Simulation summary

We ran LDA on the (0 1 0) surface of La2Co2Ge2N [C2/m] (d_slab = 5.9 Å) and found that its calculated band gap is 0.00 eV.
When SrRh2Sn2 [P4/nmm] is calculated with AM05, the density of states within about 0.4 eV of the Fermi level is 0.593 states/eV per atom.
We ran r²SCAN on SiO2 [Im-3m] and found that its lattice constant a is 9.889 Å.
When an atomically thin sheet of Cu2SnCl6 [R3] (2-layer slab) is calculated with r2SCAN+rVV10 (remark: doubtful), the ionization energy is 5.98 eV.
When a sheet of NbS2F2 [P-1] (2 layers) is calculated with HSE06+D3, the calculated band gap is 2.87 eV.
When CuAgP2Se2 [Pmc21] is calculated with r²SCAN, the mean distance from Ag to its 4 nearest neighbours is 2.570 Å.
When the (0 1 0) surface of Zn2SnSiN4 [Pmn21] (d_slab = 11.2 Å) is calculated with GGA-PBEsol, the electron affinity is 4.18 eV.
When the (1 1 0) surface of Cs2AgFeCl6 [Fm-3m] (d_slab = 10.7 Å) is calculated with GGA-PBEsol (remark: not the ground state), the magnetic moment is 0.49 μB per atom.
We ran GGA-PBEsol on CsSrBiBr6 [P312] and found that its lattice constant a is 7.646 Å, its lattice constant c is 7.765 Å, its density is 3.839 g/cm³, its mean distance to the nearest neighbour is 2.962 Å and its shortest distance between two atoms is 2.862 Å.
We ran v2-sregTM on an antimony-for-silicon substitution (Sb_Si) (site 3 of 3) in Nb2Si3C5 [P3m1] (Sb doping level: 8.33%) and found that its density of states within about 0.4 eV of the Fermi level is 0.342 states/eV per atom.
We ran r²SCAN on Cu4Hg2Si2S4TeSe3 [P1] and found that its formation energy is -0.39 eV per atom.
When a neutral gallium vacancy (V_Ga) (site 2 of 4) in In4Ga4Se7Te [P1] (32-atom supercell, referenced to the pure elements) is calculated with rVV10, the formation energy is 2.05 eV.
We ran GGA-PBEsol on the (11-20) surface of LaPtSbO6 [P312] (d_slab = 7.9 Å) and found that its electron affinity is 5.26 eV.
We ran HISS on the (11-20) surface of BaTaRhO6 [P312] (7.9 Å film) and found that its ionization energy is 7.54 eV.
We ran HSE on a cadmium-for-aluminum substitution (Cd_Al) in In3GaAl2N6 [C2] (substituted fraction x = 1/8) (remark: doubtful: a missing or small moment may come from starting with too little spin, or none) and found that its calculated widest gap near the Fermi level is 1.695 eV and its calculated gap between filled and empty levels is 0.000 eV.
When a fluorine-for-sulfur substitution (F_S) (site 4 of 4) in 6R-TaS2 [R3m] (substituted fraction x = 1/16) is calculated with rVV10, the substitution energy is -1.72 eV.